Computed values

compound & symmetry & theory & result \\
\hline
Br4Cl2NaRbTe & C2, #5 & DFT-HSE06 & calculated smallest direct gap 3.502 eV \\
B4CrV & Pmmm, #47 & MACE-MPA-0 (machine-learned potential) & volume 8 Å³/atom \\